First-principles data

At the HSE06 hybrid DFT level, triclinic In₄ZrTiSe₁₀ (No. 1) shows a computed min. direct gap of 1.14 eV.
According to r2SCAN meta-GGA, CdO2 (P42/mnm) has a computed min. direct gap of 1.16 eV.